Calculated properties

At the HISS level, Sb incorporated on the P sublattice in CaSnP$_{2}$O$_{8}$ [C2/m] (1 in 6) shows a calculated largest spacing between adjacent energy levels near the Fermi level of 5.840 eV and a calculated HOMO-LUMO gap of 5.840 eV.
According to hybrid DFT (HSE06), Pb substituting for Al in Y2Cu3Zn4Al [P-4m2] (1 in 4) has an energy of substitution of 0.6 eV.
At the optB88-vdW level, Hf incorporated on the Ti sublattice (site 2 of 3) in Ti$_{5}$Ru$_{6}$Zn [C2/m] (1 in 10) (remark: doubtful: it includes the strain energy of another functional's geometry) shows an energy of substitution of 0.0 eV.
According to PET-MAD-S 1.6 (machine-learned potential), Se incorporated on the As sublattice (next to 3 Al and 1 In) in ordered In$_{0.625}$Al$_{0.375}$As$_{0.25}$Sb$_{0.75}$ [Pm] (1 in 4) has an energy of substitution of -0.2 eV.
According to PBEsol0, Ca$_{3}$PbGe$_{2}$O$_{8}$ [C2] has a Θ$_{D}$ (elastic) of 370.9 K.
According to SevenNet-0 (machine-learned potential), K2NaP [P63mc] has a formation energy per atom of -0.2 eV/atom.
According to DFT-PBEsol, the (11$\bar{2}$0) surface plane of Sc$_{4}$Pt$_{3}$Ga [R$\bar{3}$m] (9.3 Å film) has a density of states within about 0.2 eV of the Fermi energy of 0.716 states/eV per atom.
At the rev-vdW-DF2 level, the (010) surface plane of La$_{6}$SbBi$_{5}$ [C2/m] (20.8 Å film) shows a calculated energy band gap of 0.0 eV.
According to DFT (r2SCAN), a neutral In vacancy (site 2 of 2) in RbYIn2I6 [R3] (30-atom cell) has an average outward breathing displacement of the defect's nearest neighbours of 0.078 Å and a maximum change in position of a host atom of 2.538 Å.
At the DFT (r2SCAN) level, Sn substituting for Nb in Zr2Ti2NbN5 [R-3m] (1 in 4) shows an energy of substitution of 5.2 eV.
At the vdW-DF3-opt1 level, the (110) surface plane of ordered AgTe$_{0.5}$S$_{0.5}$ [Cmc2$_{1}$] (4.1 Å film) (remark: doubtful: it includes the strain energy of another functional's geometry) shows a γ$_{surf}$ of 0.4 J m-2.
At the hybrid DFT (HSE06) level, the (101) surface of Fe8N [I4/mmm] (12.4 Å film) (remark: doubtful: it includes the strain energy of another functional's geometry) shows a γ$_{surf}$ of 2.2 J m-2.
According to r2SCAN+D3(BJ), ZrSnS4 [Cm] has an E$_{mix}$ (ref. SnS$_{2}$ and ZrS$_{2}$, both P63mc) of 65.85 meV per atom.
At the PBEsol+DMFT level, MnAu$_{12}$Ag$_{3}$ [P4/mmm] shows a maximum long-time d-shell magnetic moment in the paramagnetic phase of 3.831 Bohr magnetons and a largest instantaneous d-shell magnetic moment of 3.906 Bohr magnetons.
At the BLYP level, the (10$\bar{1}$0) surface plane of Li$_{2}$BaMg$_{2}$Si$_{2}$ [R$\bar{3}$m] (3.9 Å film) (remark: doubtful) shows a work function φ of 1.6 eV.
According to mBEEF, Ge incorporated on the Al sublattice (next to 6 Al and 8 Ni) in PtNi$_{2}$CuAl$_{4}$ [P4mm] (1 in 16) (remark: doubtful: it includes the strain energy of another functional's geometry) has an energy of substitution of 1.1 eV.
At the DFT (r2SCAN) level, Pt$_{2}$CuZn [P4/mmm] shows a unit-cell parameter a of 3.959 Å and a c-axis length of 3.523 Å.
At the HSEsol level, Au incorporated on the Cd sublattice in KNaCdSnS$_{4}$ [I$\bar{4}$] (1 in 4) shows a calculated HOMO-LUMO gap of 1.093 eV, a net spin magnetic moment per cell of 1 Bohr magnetons and a largest local spin magnetic moment μ$_{spin}$ of 0.328 Bohr magnetons.
At the DFT (r2SCAN) level, Mn substituting for Cu (4-fold site) in α-Cu3V2O8 [P-1] (1 in 6) shows an energy of substitution of -2.7 eV.
At the DFT-PBEsol level, Cs2AsF5 [I4mm] shows a G$_{H}$ of 6.84 GPa, a Young's modulus E in the Hill approximation of 18.08 GPa, an elastic constant C$_{11}$ of 24.14 GPa, an elastic constant C$_{12}$ of 10.24 GPa and an elastic constant C$_{13}$ of 13.52 GPa.
According to PET-OMat-S (machine-learned potential), a neutral Ti-on-Zr antisite in Zr2Ti3N5 [Immm] (50-atom cell, from the pure elements) has an E$_{f}$ of 0.0 eV.
According to r2SCAN+rVV10, Ti2ZrMoSe8 [C2/m] has a formation energy per atom of -1.1 eV/atom.
At the hybrid DFT (HSE06) level, neutral antisite Te on the Zn sublattice (next to 1 Se and 3 Te) in ordered ZnSe$_{0.5}$Te$_{0.5}$ [R3m] (28-atom cell) shows an average outward breathing displacement of the defect's nearest neighbours of 0.277 Å and a maximum change in position of a host atom of 0.680 Å.
At the hybrid DFT (HSE06) level, the (100) surface plane of Zr$_{3}$Ga$_{3}$Al [C2/m] (9.7 Å film) shows a calculated energy band gap of 0.0 eV.